Calculated properties

formula	symmetry	case	functional	remark	result
AlGa3N2P2	P3m1	point defect C_N (next to 3 Al and 1 Ga), substituted fraction x = 1/8	hybrid DFT (HSE06)	doubtful	net spin magnetisation per cell 0.500 Bohr magnetons; max. atomic spin moment ms 0.063 Bohr magnetons
Pd2Ga	Pnma	(010) surface, 6.2 Å film	DFT (PBE)	-	mean nearest-neighbour distance 2.552 Å; slab thickness d between the centres of the outermost atoms 4.194 Å; shortest interatomic distance d_min 2.522 Å
In2AuSb2	P-1	neutral point defect Au_In, 30 atoms per supercell, pure elements as reference	DFT (PBEsol)	-	formation enthalpy 0.20 eV
CaLiN(010) surface	Pnma	7.3-Å-thick slab	DFT (r2SCAN)	-	mean nearest-neighbour distance 2.065 Å; slab thickness d between the centres of the outermost atoms 5.509 Å; shortest interatomic distance d_min 1.900 Å
ReNbSi4	C2/m	-	DFT (PBE)	-	lattice parameter along the a axis 8.568 Å; lattice parameter b 3.231 Å; c 6.509 Å; volumetric mass density 7.795 g/cm3; mean nearest-neighbour distance 2.636 Å; ∠(a, c) of the conventional cell 112.2 degrees
VTiO4(010) surface	Cmmm	13.2-Å-thick slab	DFT (PBEsol)	-	electronic density of states near the Fermi level (within about 0.2 eV) 0.382 states/eV per atom; spin polarization near EF 99.94 %; max. atomic spin moment ms 1.058 Bohr magnetons
WHfC(11-20) surface	P3m1	7.7-Å-thick slab	DFT (PBEsol)	-	E_vac − EF 3.55 eV
TaAl5	P6322	Hg substituting for Al (site 2 of 3), 10% Hg	DFT (PBE)	-	electronic density of states near the Fermi level (within about 0.4 eV) 0.503 states/eV per atom